Computed values

| Formula | Case | Method | Remark | Result |
|---|---|---|---|---|
| α-cristobalite SiO$_{2}$(101) surface with 4.9 Si-H groups per nm² | reaction Ru(tmm)(CO)3 → Ru(tmm)(CO)2* + CO (Ru(tmm)(CO)3 = tricarbonyl(trimethylenemethane)ruthenium), 1.63 nm² cell | r2SCAN+rVV10 | not checked against measurements | E(separated products) − E(separated reactants) 1.31 eV |
| the reaction Ru(C2H5)(CO)2* → Ru(C2H5)(CO)* + CO* on Ru(10-15) | - | RPBE//rev-vdW-DF2 | this method puts whole depositions too far uphill | ΔE$_{r}$ (each adsorbed species calculated separately) -0.17 eV |
| bare Mo(110) surface | reaction MoCl5 → MoCl4* + Cl* at a full inhibitor layer of CF3COOH (bound by CF3COOH → C2OF3* + O* + ½ H2; 3.9 per nm²), less one molecule per cell,, 1.54 nm² cell | optB88-vdW//r2SCAN+rVV10 | not checked against measurements; the inhibitors move aside, over an unknown barrier | energy of the adsorbed products relative to the separated reactants -1.68 eV |
| reaction acac* → CH$_{3}$CCHC(CH$_{3}$)O* + O* on Al/Co-terminated CoAl(110) | acac: acetylacetonate | r2SCAN+rVV10//rev-vdW-DF2 | not checked against measurements; the slab's lower magnetic state isn't used | ΔE$_{r}$ (each adsorbed species calculated separately) -0.36 eV |
| elementary step CH$_{2}$C(CH)O* + * → CH$_{2}$C(C)O* + H* on Rh(111) | - | rev-vdW-DF2 | not checked against measurements | ΔE$_{r}$ (each adsorbed species calculated separately) -0.10 eV |
| elementary step *NiCl$_{2}$ + *Al → *AlCl + *NiCl on the Al–Ni-terminated (110) surface of NiAl | - | r2SCAN+rVV10//rev-vdW-DF2 | this method puts whole depositions too far uphill | ΔE$_{r}$ (each adsorbed species calculated separately) -1.09 eV |
| Ge(100)-(2×1), with one OH and one H on each dimer, and every OH on the same side of the row | etch step (*Ge)2(*GeH)Ge(OH) + HCl(g) → (*Ge)2(*GeH)GeCl + H2O(g) (HCl replacing OH), at the Ge that starts bonded to O at 1.80, Ge at 2.44, Ge at 2.45 and Ge at 2.52 Å, whose 1.80 Å bond breaks, 1.28 nm² cell | r2SCAN+rVV10 | not checked against measurements | net energy change from isolated reactants to isolated products -0.61 eV; relative energy of the adsorbed product state (separated reactants = 0) -1.24 eV; E$_{des}$ of the gaseous product 0.63 eV |
| the reaction SiH2Cl* → SiH2* + Cl* on Si-terminated MnP-type RhSi(011) (axes b < a < c) | - | r2SCAN+rVV10//rev-vdW-DF2 | not checked against measurements | ΔE$_{r}$ (each adsorbed species calculated separately) -0.15 eV |